Computed values

Task: estimate the PBEsol result for Sn incorporated on the Ga sublattice (site 2 of 3) in orthorhombic Ga4La2MgZn3 (space group C222, no. 21) (on 1 of 12 sublattice sites).
Answer: density of states within about 0.4 eV of the Fermi level 0.324 states/eV per atom

Task: estimate the optB88-vdW result for Ti2TaGe2 (space group P4/mbm).
Answer: density of states within about 0.4 eV of the Fermi level 0.539 states/eV per atom

Q: What does vdW-DF give for a neutral Ta-on-Ti antisite in tetragonal Hf2NTaTi (space group P4/mmm, no. 123) (cell size N_atoms = 30)?
A: The density of states within about 0.4 eV of the Fermi level is 0.728 states/eV per atom.

Q: What does r2SCAN give for Be substituting for As in Cu3AsS4 (space group P-43m) (1 in 4)?
A: The density of states within about 0.4 eV of the Fermi level is 0.461 states/eV per atom.

Task: estimate the r2SCAN result for orthorhombic AgCu3La2 (space group Fmmm, no. 69).
Answer: density of states within about 0.4 eV of the Fermi level 0.646 states/eV per atom

Task: estimate the r²SCAN+SOC result for the neutral In vacancy in orthorhombic CuIn2Pd5 (space group Pbam, no. 55) (cell size N_atoms = 32).
Answer: density of states within about 0.4 eV of the Fermi level 0.478 states/eV per atom

Q: What does r2SCAN give for a neutral Cd-on-Mg antisite in orthorhombic Cd2Mg2S3Te (space group Cmmm, no. 65) (cell size N_atoms = 32)?
A: The density of states within about 0.4 eV of the Fermi level is 0.074 states/eV per atom.

Task: estimate the r2SCAN result for a neutral Cu interstitial in Pt5SSe4Te5 (space group P3m1) (45-atom cell).
Answer: density of states within about 0.4 eV of the Fermi level 0.364 states/eV per atom